First-principles data

1. Ba$_{6}$Zn$_{2}$MnHfMo$_{2}$O$_{18}$ [Immm, No. 71]: r2SCAN total magnetic moment per atom 0.00 μB/atom
2. TlGa$_{2}$(BO$_{3}$)$_{3}$ [C2/c, No. 15]: r2SCAN+rVV10 total magnetic moment per atom 0.00 μB/atom
3. Al23B50 [P-1]: r2SCAN total magnetic moment per atom 0.00 μB/atom
4. CoAl [P213]: r2SCAN total magnetic moment per atom 0.00 μB/atom
5. CaIrSi [P2$_{1}$3, No. 198]: r2SCAN total magnetic moment per atom 0.00 μB/atom
6. BaCu$_{2}$GeSe$_{2}$S$_{2}$ [P3$_{1}$21, No. 152]: r2SCAN total magnetic moment per atom 0.00 μB/atom
7. Ba16Cu7ThHfTe7O48 [Amm2]: r2SCAN+U (remark: the magnetic order is undecided) total magnetic moment per atom 0.04 μB/atom
8. LiInSe2 [I41/amd]: r2SCAN+rVV10 total magnetic moment per atom 0.00 μB/atom
9. CoCdGe [P4/nmm, No. 129]: r2SCAN total magnetic moment per atom 0.22 μB/atom
10. Li$_{2}$HfSe$_{3}$ [C2/m, No. 12]: r2SCANh total magnetic moment per atom 0.00 μB/atom
11. Ca$_{3}$WO$_{6}$ (tricalcium tungstate) [R$\bar{3}$, No. 148]: r2SCAN total magnetic moment per atom 0.00 μB/atom
12. La$_{5}$SiTe$_{4}$ [I4/m, No. 87]: r2SCAN+rVV10 total magnetic moment per atom 0.00 μB/atom
13. Ta$_{5}$Zn [P4/mmm, No. 123]: r2SCAN total magnetic moment per atom 0.00 μB/atom
14. Pt$_{3}$Sn [P$\bar{6}$m2, No. 187]: PBEsol total magnetic moment per atom 0.00 μB/atom
15. CaLaPd6B [F-43m]: r2SCAN total magnetic moment per atom 0.00 μB/atom
16. Ho$_{8}$Ga$_{15}$Sb [P$\bar{6}$m2, No. 187]: HSE06 (remark: 4f moments left out) total magnetic moment per atom 0.00 μB/atom